Computed values

MoW4TaAs6 in P3m1; r²SCAN; unit cell dimension a 3.054 Å; lattice parameter c 26.30 Å; crystallographic density D_x 11.43 g/cm3; ⟨d_NN⟩ 2.523 Å; min. W–1NN distance 2.513 Å; maximum first-shell bond length around tungsten 2.550 Å
Ag3Mn3VS8 in R-3m; HSE; net magnetic moment μ 0.87 μB per atom
NbSiC2 in P63mc; r²SCAN; heat of formation 0.02 eV per atom
Ru5Pt2Si2Ge2 in P3m1; HSEsol; computed band gap 0.00 eV
Pd5Ni5Fe2 in Pmm2, ordered, space group Pmm2, 67% unlike pairs; PET-OMat-S (machine-learned potential); Debye temperature from elastic constants 381.1 K
Ta2PbBaO6 in P4/mmm; HSE (remark: doubtful: it includes the strain energy of another functional's geometry); heat of formation -2.50 eV per atom
Zn3Mg2O5 in Imm2, -3% equibiaxial strain in (001); rigid-ion Morse (force field); average volume per atom 11.7 A^3/atom
Rb2LiAgBr2Cl2 in Pmm2; PET-OMat-S (machine-learned potential); lowest zone-centre optic mode frequency (negative when imaginary) 29.59 cm⁻¹
Cd5Hg2Se7 in R3m; r²SCAN; direction-averaged hole mass m_h (harmonic mean) 0.117 m₀
NbAlBa2O6 in Fm-3m, +1% equibiaxial strain in (111); HSE (remark: doubtful: the result may have an error that comes from the set-up or the analysis); electron effective mass m* 1.01 m₀
C2H10N2O5 in P21212; HSE06+D3(BJ); computed smallest valence-to-conduction band gap at the same k-point 5.144 eV; direction-averaged hole mass m_h (harmonic mean) 4.676 m₀
AlRh4Nb in F-43m; HSE; computed band gap 0.00 eV
hexagonal Gd2O3 in P-3m1, +1% biaxial strain in the (10-10) plane; HSE; net magnetic moment μ 2.80 μB per atom
EuCu4P3 in P4/mmm; r²SCAN; v_t (polycrystal) 2.879 km s⁻¹; Debye temperature from elastic constants 387.8 K
Co12Cu3Pd in P-6m2; GGA-PBEsol; net magnetic moment μ 1.17 μB per atom
GaFeRbF6 in P312, +1.2% [0001]/[1-100] shear strain; LDA+U; largest atomic spin magnetic moment 3.783 μB